Simulation summary

Cr2AsTe6 (P-31m) / SevenNet-l3i5 (machine-learned potential) (remark: doubtful: it relaxed to a cell whose proportions differ from the given one's by over 8%) / shear modulus (Hill average) 7.30 GPa / Young's modulus (Hill average) 19.45 GPa / elastic constant C11 47.25 GPa / elastic constant C12 16.37 GPa / elastic constant C13 15.43 GPa / elastic constant C33 15.94 GPa
Li2NbVS4 (P-6m2) / SevenNet-0 (machine-learned potential) / shear modulus (Hill average) 31.63 GPa / Young's modulus (Hill average) 82.26 GPa / elastic constant C11 134.3 GPa / elastic constant C12 65.28 GPa / elastic constant C13 30.07 GPa / elastic constant C33 109.8 GPa
L12 TaCo3 (Pm-3m) / EAM (force field) / shear modulus (Hill average) 81.36 GPa / Young's modulus (Hill average) 217.8 GPa / elastic constant C11 289.9 GPa / elastic constant C12 193.0 GPa / elastic constant C44 115.2 GPa / Poisson's ratio (Hill average) 0.339
Mg4Au3Ga (R-3m) / PET-OMAD-S (machine-learned potential) / shear modulus (Hill average) 23.62 GPa / Young's modulus (Hill average) 64.19 GPa / elastic constant C11 127.7 GPa / elastic constant C12 58.58 GPa / elastic constant C13 41.10 GPa / elastic constant C33 145.0 GPa